Simulation summary

hexagonal La2O3 (P-3m1), Sb on La's site, net spin 0 μB at charge 0 and 1 μB at charge -1 by HISS (remark: one charge is never the lowest (negative U)) -> generalized coordinate change ΔQ, charge states 0/-1 6.91 amu^½ Å, maximum ionic displacement between the 0 and -1 charge states 0.54 Å
gaseous CoCp(PF3), name: (cyclopentadienyl)(trifluorophosphine)cobalt by binary-encounter-Bethe (BEB) theory on Hartree-Fock orbitals with an ωB97M-V threshold (remark: not checked against measurements) -> σ_max (total electron-impact ionization) 18.3 Å², peak position of the electron-impact ionization cross section 90 eV
ZrB2 (P6/mmm), V on Zr's site, rich limits set by the pure elements or spontaneous vacancies, ignoring other compounds by r2SCAN (remark: not checked against measurements; may not be converged with the cell's size) -> V impurity formation energy in the Zr-rich limit, referenced to bulk V 1.87 eV, V impurity formation energy in the B-rich limit, referenced to bulk V -1.33 eV
otherwise clean Ge(001)-2×1 in which the first atom's dimer partner is one Ga atom, reaction H* + H* → H2(g) (recombinative desorption) at neighbouring atoms of two dimers in one row (Ge-H and Ge-H), 2.56 nm² simulation cell by RPBE//r2SCAN+rVV10 (remark: not checked against measurements; includes a rearrangement after desorption) -> desorption energy of the gaseous product -0.15 eV